HSE06 gives V_O with 2 N substituting for 2 adjacent O, near the amorphous La2O3/amorphous SiO2 interface (at a depth of 0.5 Å in amorphous La2O3 from interface 1) (remark: one site in one model; not checked against measurements) a passivation reaction energy (negative if exothermic) exchanging atoms with N2 molecules and O2 molecules (Fermi level at mid-gap of amorphous La2O3) of 6.27 eV.
r2SCAN gives V_O with 2 N substituting for 2 adjacent O, near the amorphous HfO2/amorphous In2O3 interface (at a depth of 0.6 Å in amorphous In2O3 from interface 1) (remark: one site in one model; a lower state of another sort isn't counted; a lower structure may be missing; includes a wider rearrangement of the stack; an unsure charge correction; not checked against measurements) a passivation reaction energy (negative if exothermic) exchanging atoms with N2 molecules and O2 molecules (Fermi level at mid-gap of amorphous In2O3) of 4.76 eV.
HISS gives V_O with 2 N substituting for 2 adjacent O, near the amorphous HfO2/amorphous InGaZn4O7 interface (at a depth of 0.6 Å in amorphous InGaZn4O7 from interface 1) (remark: one site in one model; a nearby site is lower; a lower state of another sort isn't counted; includes a wider rearrangement of the stack; a lower structure may be missing; the defect moves or rebonds away from this site; an unsure charge correction; not checked against measurements) a passivation reaction energy (negative if exothermic) exchanging atoms with N2 molecules and O2 molecules (Fermi level at mid-gap of amorphous InGaZn4O7) of 4.98 eV.